Simulation summary

CaCu5-type YNi5 by DFT (r2SCAN) -> magnetic moment 0.32 μB/atom
CoScCl (space group P-3m1) by r2SCAN+rVV10 (remark: the magnetic order is undecided) -> magnetic moment 0.36 μB/atom